Computed values

Crystal & Space group & Case & Theory & Remark & Result \\
\hline
ordered Cd$_{0.2}$Zn$_{0.8}$S & R3m & +2.4% (10$\bar{1}$0) biaxial strain & PBEsol & - & electron effective mass 0.15 electron masses \\
CdZnS2 & P3m1 & - & PET-OMAD-S (machine-learned potential) & - & volume 21.9 Å³ per atom \\
Li$_{3}$Hg & Fm$\bar{3}$m & ε$_{biax}$ = +1.6% in the (110) plane, all other strains zero & PBEsol & - & density of states within about 0.2 eV of the Fermi level 0.421 states/eV per atom; mean Fermi velocity 7.876 10⁵ m/s; energy relative to the unstrained cell 1.494 meV/atom; mean in-plane stress, positive in tension 0.965 GPa \\
RuCo$_{2}$Cu & Cm & -1.5% (100) biaxial strain & LDA & - & magnetic moment 0.70 μB per atom \\
rhombohedral LaFeO$_{3}$ & - & -4.5% (0001) biaxial strain & PBE & - & electron effective mass 0.93 electron masses \\
ordered SnS$_{0.75}$Se$_{1.25}$ & Cm & +1% (100) biaxial strain & LDA & doubtful & hole mass (harmonic mean over directions) 0.622 m_e \\
Sr4AlSbO8 & C2/m & - & PBEsol & doubtful: it includes the strain energy of another functional's geometry & formation energy -2.72 eV per atom \\
ScYSi$_{2}$O$_{7}$ & C2 & - & PBEsol & - & formation energy -3.30 eV per atom \\